First-principles data

We ran r2SCAN on silver indium molybdate (AgInMo2O8) (space group P-3m1, No. 164) and found that its main component Vzz of the EFG tensor at Mo is 2.12 ×10²¹ V/m², its ηQ(Mo) is 0.00, its modulus of the molybdenum nuclear quadrupole coupling e²Qq/h is 1.13 MHz and its Mo NQR frequency ν_NQR (highest line) is 0.339 MHz.

When La2PtZn3Ga4 (space group P-4m2) is calculated with r2SCAN, the main component Vzz of the EFG tensor at La is -3.06 ×10²¹ V/m², the ηQ(La) is 0.97, the modulus of the lanthanum nuclear quadrupole coupling e²Qq/h is 15.3 MHz and the La NQR frequency ν_NQR (highest line) is 2.94 MHz.

When the Ta-Pd-Cu compound TaPd2Cu (space group Pmmn, No. 59) is calculated with r2SCAN, the main component Vzz of the EFG tensor at Ta is 7.60 ×10²¹ V/m², the ηQ(Ta) is 0.51, the modulus of the tantalum nuclear quadrupole coupling e²Qq/h is 582 MHz, the Ta NQR frequency ν_NQR (highest line) is 121 MHz, the main component Vzz of the EFG tensor at Pd is 2.33 ×10²¹ V/m² and the ηQ(Pd) is 0.42.

When the Ti-Mo compound TiMo (space group Cmmm, No. 65) is calculated with r2SCAN, the main component Vzz of the EFG tensor at Ti is -2.16 ×10²¹ V/m², the ηQ(Ti) is 0.09, the modulus of the titanium nuclear quadrupole coupling e²Qq/h is 12.9 MHz, the Ti NQR frequency ν_NQR (highest line) is 2.76 MHz, the main component Vzz of the EFG tensor at Mo is 10.0 ×10²¹ V/m² and the ηQ(Mo) is 0.74.

We ran r2SCAN+rVV10 on lanthanum scandium sulfide (La4ScS7) (space group Cm, No. 8) and found that its main component Vzz of the EFG tensor at Sc is -0.81 ×10²¹ V/m², its ηQ(Sc) is 0.58, its modulus of the scandium nuclear quadrupole coupling e²Qq/h is 4.32 MHz and its Sc NQR frequency ν_NQR (highest line) is 0.892 MHz.

We ran r2SCAN on cesium niobium oxide (Cs3Nb5O14) (space group P31m, No. 157) and found that its main component Vzz of the EFG tensor at Cs is 6.87 ×10²¹ V/m², its ηQ(Cs) is 0.80, its modulus of the cesium nuclear quadrupole coupling e²Qq/h is 0.570 MHz and its Cs NQR frequency ν_NQR (highest line) is 0.114 MHz.

When the Hf-Rh-Pd-Ga compound Hf3RhPd2Ga3 (space group P-6, No. 174) is calculated with r2SCAN, the main component Vzz of the EFG tensor at Ga is 4.30 ×10²¹ V/m², the ηQ(Ga) is 0.72, the modulus of the gallium nuclear quadrupole coupling e²Qq/h is 17.8 MHz and the Ga NQR frequency ν_NQR (highest line) is 9.62 MHz.

We ran r2SCAN+rVV10 on Nb3VS8 (space group R-3m) and found that its main component Vzz of the EFG tensor at Nb is -6.50 ×10²¹ V/m², its ηQ(Nb) is 0.09, its modulus of the niobium nuclear quadrupole coupling e²Qq/h is 50.3 MHz, its Nb NQR frequency ν_NQR (highest line) is 8.38 MHz, its main component Vzz of the EFG tensor at V is -2.33 ×10²¹ V/m² and its ηQ(V) is 0.52.

We ran r2SCAN on Al3CuGe2ScY2 (space group Amm2, No. 38) and found that its main component Vzz of the EFG tensor at Y is 1.76 ×10²¹ V/m², its ηQ(Y) is 0.07, its main component Vzz of the EFG tensor at Sc is 0.79 ×10²¹ V/m², its ηQ(Sc) is 0.04, its modulus of the scandium nuclear quadrupole coupling e²Qq/h is 4.19 MHz and its Sc NQR frequency ν_NQR (highest line) is 0.898 MHz.

We ran r2SCAN+rVV10 on potassium nickel protactinium telluride (KNiPaTe3) (space group P21/m, No. 11) and found that its main component Vzz of the EFG tensor at K is -0.60 ×10²¹ V/m², its ηQ(K) is 0.73, its modulus of the potassium nuclear quadrupole coupling e²Qq/h is 0.868 MHz, its K NQR frequency ν_NQR (highest line) is 0.471 MHz, its main component Vzz of the EFG tensor at Ni is 4.48 ×10²¹ V/m² and its ηQ(Ni) is 0.62.

We ran r2SCAN on hafnium niobium carbide (Hf3NbC4) (space group R-3m, No. 166) and found that its main component Vzz of the EFG tensor at Nb is -2.96 ×10²¹ V/m², its ηQ(Nb) is 0.00, its modulus of the niobium nuclear quadrupole coupling e²Qq/h is 22.9 MHz and its Nb NQR frequency ν_NQR (highest line) is 3.81 MHz.

When sodium lanthanum plutonium selenide (Na2LaPuSe4) (space group P2/m, No. 10) is calculated with r2SCAN+rVV10, the main component Vzz of the EFG tensor at La is 3.67 ×10²¹ V/m², the ηQ(La) is 0.17, the modulus of the lanthanum nuclear quadrupole coupling e²Qq/h is 18.3 MHz and the La NQR frequency ν_NQR (highest line) is 3.91 MHz.

We ran r2SCAN on Ba10O24P6S (space group P-3, No. 147) and found that its main component Vzz of the EFG tensor at P is 0.51 ×10²¹ V/m², its ηQ(P) is 0.37, its main component Vzz of the EFG tensor at S is 4.10 ×10²¹ V/m², its ηQ(S) is 0.00, its modulus of the sulfur nuclear quadrupole coupling e²Qq/h is 6.89 MHz and its S NQR frequency ν_NQR (highest line) is 3.44 MHz.

We ran r2SCAN on sodium strontium vanadium oxide (NaSrVO4) (space group P21/c, No. 14) and found that its main component Vzz of the EFG tensor at Na is -0.57 ×10²¹ V/m², its ηQ(Na) is 0.33, its modulus of the sodium nuclear quadrupole coupling e²Qq/h is 1.44 MHz, its Na NQR frequency ν_NQR (highest line) is 0.735 MHz, its main component Vzz of the EFG tensor at Sr is 4.09 ×10²¹ V/m² and its ηQ(Sr) is 0.61.

When iron aluminum silicide (Fe2AlSi) (space group P4/mmm, No. 123) is calculated with r2SCAN, the main component Vzz of the EFG tensor at Fe is -0.16 ×10²¹ V/m², the ηQ(Fe) is 0.00, the main component Vzz of the EFG tensor at Al is 0.78 ×10²¹ V/m², the ηQ(Al) is 0.00, the modulus of the aluminum nuclear quadrupole coupling e²Qq/h is 2.78 MHz and the Al NQR frequency ν_NQR (highest line) is 0.834 MHz.

We ran r2SCAN on the Ti-Rh-Pt-Al compound Ti2RhPtAl2 (space group P-6m2, No. 187) and found that its main component Vzz of the EFG tensor at Ti is -1.87 ×10²¹ V/m², its ηQ(Ti) is 0.00, its modulus of the titanium nuclear quadrupole coupling e²Qq/h is 11.2 MHz, its Ti NQR frequency ν_NQR (highest line) is 2.40 MHz, its main component Vzz of the EFG tensor at Rh is 8.42 ×10²¹ V/m² and its ηQ(Rh) is 0.03.